1. Ir2RhCoAl4 (space group R-3m, No. 166), Ge_{Al} defect (next to 6 Al, 3 Co, 4 Ir and 1 Rh), 1 in 16: PBEsol mean density of states in a window of roughly ±0.4 eV centred on EF 0.427 states/eV per atom, spin polarization ratio near the Fermi energy 8.76 %, largest on-site spin moment 0.220 Bohr magnetons
2. TiTaAl4 (space group I-4m2, No. 119), Sn_{Al} defect (next to 8 Al and 4 Ti), 1 in 16: HSE06 mean density of states in a window of roughly ±0.4 eV centred on EF 0.398 states/eV per atom
3. Fe2Co3 (space group P-6m2, No. 187), Ir_{Co} defect (site 4 of 4), 16.7% Ir: PBEsol mean density of states in a window of roughly ±0.4 eV centred on EF 1.466 states/eV per atom, spin polarization ratio near the Fermi energy -20.77 %, M_tot per cell 17.82 Bohr magnetons, largest on-site spin moment 2.505 Bohr magnetons
4. Hf4CuSi (space group P4/mcc, No. 124): r2SCAN+D3(BJ) mean density of states in a window of roughly ±0.4 eV centred on EF 0.884 states/eV per atom
5. TaCuGe (space group Pnma, No. 62), V_{Ta}^0 defect, 24-atom cell: PBEsol mean density of states in a window of roughly ±0.4 eV centred on EF 0.366 states/eV per atom
6. Zr6In4AlGa (space group I4/mmm, No. 139): r2SCAN+SOC mean density of states in a window of roughly ±0.4 eV centred on EF 0.625 states/eV per atom
7. Sr3Au2 (space group R-3): SOGGA mean density of states in a window of roughly ±0.4 eV centred on EF 0.672 states/eV per atom
8. Zr4SnC2As (space group P-6m2, No. 187): PBEsol mean density of states in a window of roughly ±0.4 eV centred on EF 0.381 states/eV per atom
9. Nb2WS5Se (space group Cm, No. 8), V_{Nb}^0 defect, 36-atom cell: GFN1-xTB (tight binding) mean density of states in a window of roughly ±0.4 eV centred on EF 0.855 states/eV per atom
10. Ba3LaTe4 (space group Cmmm, No. 65): HSE06 mean density of states in a window of roughly ±0.4 eV centred on EF 0.292 states/eV per atom
11. CaYAgAl (space group F-43m, No. 216): HSE12 mean density of states in a window of roughly ±0.4 eV centred on EF 0.390 states/eV per atom
12. Ag3Te (space group C2/m, No. 12), Te_{i}^0 defect, 32-atom cell: HSE06 mean density of states in a window of roughly ±0.4 eV centred on EF 0.212 states/eV per atom
13. BaFeRhAs2 (space group I-4m2, No. 119): r2SCAN mean density of states in a window of roughly ±0.4 eV centred on EF 0.519 states/eV per atom
14. Y2PtCu4Ga3 (space group P-4m2, No. 115), La_{Y} defect, 1 in 8: BEEF-vdW mean density of states in a window of roughly ±0.4 eV centred on EF 0.538 states/eV per atom
15. TaWC (space group P-3m1), Nb substituting for Ta (site 2 of 2), 25% Nb: r2SCAN-L mean density of states in a window of roughly ±0.4 eV centred on EF 0.362 states/eV per atom
16. B11 TiAg (space group P4/nmm), In substituting for Ti, 1 in 16: PBEsol mean density of states in a window of roughly ±0.4 eV centred on EF 0.600 states/eV per atom
17. Y6AuSe5 (space group C2/m), P substituting for Se (site 3 of 3), 6.67% P: LDA mean density of states in a window of roughly ±0.4 eV centred on EF 0.410 states/eV per atom
18. Ta6AlGe (space group Pm-3, No. 200), In_{Ge} defect, 1 in 4: r2SCAN mean density of states in a window of roughly ±0.4 eV centred on EF 0.990 states/eV per atom
19. L12 TiIr3, Lu_{Ti} defect, 1 in 8: SCAN mean density of states in a window of roughly ±0.4 eV centred on EF 0.740 states/eV per atom
20. Ca4Pd2Au (space group R-3m, No. 166), Au_{Pd}^0 defect, 28-atom cell: r2SCAN+SOC mean density of states in a window of roughly ±0.4 eV centred on EF 0.499 states/eV per atom
21. YRhBi2 (space group C2/m): r2SCAN+SOC (remark: doubtful: the cells may differ in a second way, such as a distortion that only some of them made, so their differences needn't come from the stated change) mean density of states in a window of roughly ±0.4 eV centred on EF 0.689 states/eV per atom
22. Au7AgIn2Sn2 (space group C2/m, No. 12): AM05 mean density of states in a window of roughly ±0.4 eV centred on EF 0.368 states/eV per atom
23. Sc4InGaN2 (space group P-6m2), S substituting for N, 1 in 8: MS-B86bl mean density of states in a window of roughly ±0.4 eV centred on EF 0.460 states/eV per atom
24. L10 AuCu (space group P4/mmm), Pt substituting for Au, 1 in 16: PBEsol mean density of states in a window of roughly ±0.4 eV centred on EF 0.278 states/eV per atom
25. Nb2VAu2 (space group I4/mmm, No. 139), Nb_{Au}^0 defect, 25-atom cell: PBEsol mean density of states in a window of roughly ±0.4 eV centred on EF 0.815 states/eV per atom
26. CoPtSe4, Ga_{Co} defect in a sheet, 1 in 6: PBEsol mean density of states in a window of roughly ±0.4 eV centred on EF 0.775 states/eV per atom
27. Sc2Zr3Zn2 (space group R3m), neutral Zn vacancy (next to 6 Sc, 3 Zn and 2 Zr), 28-atom cell: HISS mean density of states in a window of roughly ±0.4 eV centred on EF 0.533 states/eV per atom
28. V4C2PS (space group P-6m2, No. 187), N_{C} defect, 1 in 8: HSE06 mean density of states in a window of roughly ±0.4 eV centred on EF 0.413 states/eV per atom
29. Sc4AsTe4 (space group C2/m, No. 12): LDA mean density of states in a window of roughly ±0.4 eV centred on EF 0.362 states/eV per atom
30. Sr3Ir2Ga4 (space group C2/m): optB88-vdW mean density of states in a window of roughly ±0.4 eV centred on EF 0.592 states/eV per atom
31. PtPd2Cu9 (space group P4/mmm, No. 123), V_{Cu}^0 defect (site 1 of 4), 48-atom cell: HSE06 mean density of states in a window of roughly ±0.4 eV centred on EF 0.250 states/eV per atom
32. ZrPd14Bi (space group P4/mmm, No. 123): HSE06 mean density of states in a window of roughly ±0.4 eV centred on EF 0.603 states/eV per atom